First-principles data

Within r²SCAN+rVV10, ZnMgTlLiS4 [I-4] is found to have a D_calc of 4.05 g/cm^3, a decomposition energy (negative if stable) of 21 meV/atom and an atomisation energy per atom of 3.50 eV atom⁻¹.

Al5BeIr8K2Ge2 [I4/mmm] was studied in r2SCAN, where its bulk elastic modulus equals 37 GPa.